hydrogenated amorphous silicon carbide (a-SiC:H, 42 at.% H, Si40C44H60 cell), reaction Si-CH3 + H2S → Si-SH + CH4 of one molecule with one Si-CH3 bond, at the TS of a representative 1.86 Å Si–C bond, attacked Si with 4 C neighbours, leaving C with 3 H and 1 Si at 107°, 113°, 114° to the bond / r2SCAN+rVV10 (remark: the glass is a bond-switching model; the highest of 2 saddles) / imag. freq. (rest of host fixed) 101 1/cm / d(Si–C) between the attacked and leaving atoms 3.13 Å / distance of the molecule's sulfur atom from the attacked silicon atom 3.67 Å / r(S_mol···H_transferred) 2.58 Å / distance between the leaving C and the transferred H 1.09 Å
the reaction cyclo[CH2CH2CH2CHCH2CH2CHCH]* → cod* + H* on Pt(111), cod: 1,5-cyclooctadiene / r2SCAN+rVV10//rev-vdW-DF2 (remark: the same calculation in rev-vdW-DF2 missed its lab check) / reaction barrier measured from the adsorbed reactant 0.88 eV